orthorhombic Ga$_3$PAsSb (No. 44) / DFT (PBE) / formation energy: -0.3 eV per atom
monoclinic Sn$_3$Ge$_5$ (No. 6) / MS2 / formation energy: 0.1 eV per atom
monoclinic HgZn$_6$O$_7$ (No. 12) / DFT-LDA / formation energy: -1.7 eV per atom
CdMnSe2 (Pm) / DFT (PBEsol) / formation energy: -0.4 eV per atom
monoclinic Mg$_4$SSe$_3$ (No. 8) / DFT (PBEsol) / formation energy: -1.3 eV per atom
GeSn3S5Se3 (Pm) / PBE+D3(BJ) / formation energy: -0.4 eV per atom
hexagonal TaV$_6$Sn$_6$ (No. 191) / DFT (PBE) / formation energy: 0.0 eV per atom
MoAl5 (R-3c) / MACE-MPA-0 (machine-learned potential) / formation energy: -0.2 eV per atom
YMg3Si2 (P6/mmm) / PET-OMat-S (machine-learned potential) / formation energy: -0.1 eV per atom
hexagonal Pd$_7$Al$_2$Ga$_2$ (No. 187) / MACE-MPA-0 (machine-learned potential) / formation energy: -0.6 eV per atom
hexagonal InGaN$_2$ (No. 187) / MACE-MPA-0 (machine-learned potential) / formation energy: 0.0 eV per atom
orthorhombic BaSrRu$_2$O$_6$ (No. 44) / revPBE (remark: doubtful: it includes the strain energy of another functional's geometry) / formation energy: -1.6 eV per atom
hexagonal Co$_2$Pt$_2$SiGe (No. 187) / r2SCAN meta-GGA (remark: doubtful: it includes the strain energy of another functional's geometry) / formation energy: -0.2 eV per atom
HfZrO4 (P21/c) / SevenNet-0 (machine-learned potential) / formation energy: -3.5 eV per atom
monoclinic Pd$_2$CoPtGe$_4$ (No. 6) / optB88-vdW / formation energy: -0.4 eV per atom
Ni2In-type Rb$_2$S / DFT (PBEsol) / formation energy: -1.0 eV per atom [expt.: Rb2S (Fm-3m): formation enthalpy = -83.2 kcal/mol (298 K)]
rhombohedral InAlSe$_3$ (No. 167) / MACE-MPA-0 (machine-learned potential) / formation energy: -0.5 eV per atom
hexagonal Zr$_4$CdGeC$_2$ (No. 187) / r²SCAN+rVV10 (remark: doubtful: it includes the strain energy of another functional's geometry) / formation energy: -0.8 eV per atom
orthorhombic Ag$_5$PdSn$_2$ (No. 25) / rSCAN (remark: doubtful: it includes the strain energy of another functional's geometry) / formation energy: -0.1 eV per atom
rhombohedral Li$_3$SbTe$_3$S (No. 160) / DFT (PBE) / formation energy: -0.5 eV per atom
rhombohedral Tl$_3$SbTe$_3$ (No. 160) / PET-MAD-S 1.6 (machine-learned potential) / formation energy: -0.3 eV per atom
SnIn2Se4, sheet / rev-vdW-DF2 / formation energy: -0.4 eV per atom
tetragonal HfZr$_2$SiO$_8$ (No. 82) / MACE-MPA-0 (machine-learned potential) / formation energy: -3.4 eV per atom
tetragonal Ca$_2$FeVO$_6$ (No. 123) / DFT (PBE) (remark: doubtful: it includes the strain energy of another functional's geometry) / formation energy: -2.4 eV per atom
rhombohedral Sn$_2$PbSi (No. 160) / PET-OMat-S (machine-learned potential) / formation energy: 0.2 eV per atom
wurtzite GaAs (No. 186) / r2SCAN meta-GGA (remark: doubtful: it includes the strain energy of another functional's geometry) / formation energy: -0.4 eV per atom [expt.: GaAs (zincblende, F-43m): formation enthalpy = -74.1 kJ/mol (298.15 K)]
monoclinic Li$_3$Al$_2$NiO$_6$ (No. 12) / DFT (PBEsol) / formation energy: -2.3 eV per atom
hexagonal Ru$_3$Ir (No. 187) / DFT (PBE) / formation energy: 0.0 eV per atom
rhombohedral Cd$_6$S$_4$TeSe (No. 146) / PBE+D3 / formation energy: -0.6 eV per atom
W3MoO12 (P4/mmm) / DFT (PBE) (remark: doubtful: it includes the strain energy of another functional's geometry) / formation energy: -2.1 eV per atom
rhombohedral FeMg$_3$S$_8$ (No. 148) / WC (remark: doubtful: it includes the strain energy of another functional's geometry) / formation energy: -0.8 eV per atom
orthorhombic Mg$_2$CdZnO$_4$ (No. 38) / DFT-LDA (remark: doubtful: it includes the strain energy of another functional's geometry) / formation energy: -2.1 eV per atom